Simulation summary

Calculations on InAlN2O8 (C2) with revPBE (remark: doubtful) yield a hole effective mass (harmonic mean over directions) of 4.408 m₀. With GGA-PBEsol, we obtain for Na2Ni2CS (P4mm, tetragonal) a mean atomic volume of 17.1 Å³/atom. With GGA-PBEsol, we obtain for Zn2SnGeO6 (R3, rhombohedral) a hole effective mass (harmonic mean over directions) of 2.612 m₀. With GGA-PBEsol, we obtain for L12 PtNi3 (remark: without LO-TO splitting) a highest phonon wavenumber at q = 0 (without LO–TO splitting) of 265 cm^-1. With MACE-MPA-0 (machine-learned potential), we obtain for SnGeSi3 (R3m, rhombohedral) (under biaxial strain of +1% in the (0001) plane) a mean atomic volume of 24.1 Å³/atom. Calculations on scandium aluminate (ScAlO3) (R-3c, rhombohedral) with r²SCAN yield an electron effective mass of 2.24 m₀. With PET-MAD-S 1.6 (machine-learned potential), we obtain for YLuF6 (yttrium lutetium fluoride) (P2/m, monoclinic) (remark: without LO-TO splitting) a highest phonon wavenumber at q = 0 (without LO–TO splitting) of 466 cm^-1. Calculations on PbCdSSe (P3m1, trigonal) with r²SCAN yield a mean atomic volume of 25.0 Å³/atom. Calculations on TiSiO4 (P2) with GGA-PBEsol (remark: doubtful) yield an electron effective mass of 5.23 m₀. Calculations on In4P3As (R3m, rhombohedral) (under biaxial strain of -1% in the (0001) plane) with GFN1-xTB (tight binding) yield a mean atomic volume of 26.6 Å³/atom. With r²SCAN, we obtain for InTlAlAs3 (Cm) a ΔHf of -0.31 eV atom⁻¹. Calculations on K4CdP2 (potassium cadmium phosphide) (R-3m, rhombohedral) (uniaxial strain ε = +3% along [0001]) with LDA (remark: doubtful) yield an average high-frequency dielectric constant of 5.105 and a n_avg (long-wavelength limit, mean over directions) of 2.259. With r²SCAN, we obtain for InAl3O6 (R-3) (remark: without LO-TO splitting) a highest phonon wavenumber at q = 0 (without LO–TO splitting) of 731 cm^-1. With GGA-PBEsol, we obtain for In2PAs (P-4m2, tetragonal) a mean atomic volume of 27.3 Å³/atom. With revPBE, we obtain for the Fe-Co compound Fe3Co (Cmmm, orthorhombic) a DOS near EF (about ±0.2 eV) of 0.864 states/eV per atom, an avg. Fermi velocity vF of 3.273 10⁵ m/s, a spin polarization ratio near the Fermi energy of -1.28 % and a maximum atom-resolved spin moment of 2.411 μ_B. Calculations on TaWMoN3 (P3m1) (+2% biaxial strain in the (0001) plane) with PET-MAD-S 1.6 (machine-learned potential) yield a strain energy of 14.39 meV per atom and a direction-averaged in-plane stress σip (positive for tension) of 11.04 GPa.